Calculated properties

the decomposition of surface-bound AlCl3 to surface-bound AlCl2 and chlorine adatom on Mo(321) was studied in r2SCAN+rVV10//rev-vdW-DF2 (remark: this method puts whole depositions too far uphill), where its reaction energy at infinite separation of the adsorbed species equals -0.76 eV.
Within HSE06-D3(BJ)//r2SCAN+rVV10, the reaction 2 P (top layer) → P2(g) + a dimer vacancy (desorption of a group V dimer) at the two atoms of one dimer (bare P and bare P) on clean Ge(001)-(2×1) with a top layer of P (2.56 nm² cell) (remark: not checked against measurements; for the first to leave a perfect terrace) is found to have a ΔE_rxn (separated products) of 4.93 eV.
Within RPBE//rev-vdW-DF2, the reaction C2H2* → 2 CH* on Ru/Si-terminated CsCl-type RuSi(110) (remark: not checked against measurements) is found to have a reaction energy at infinite separation of the adsorbed species of 0.65 eV.
Within optB88-vdW//rev-vdW-DF2, the surface dissociation step CHCCHC(ad) → 2 CHC(ad) on ruthenium(10-15) (remark: not checked against measurements) is found to have a reaction energy at infinite separation of the adsorbed species of -0.98 eV.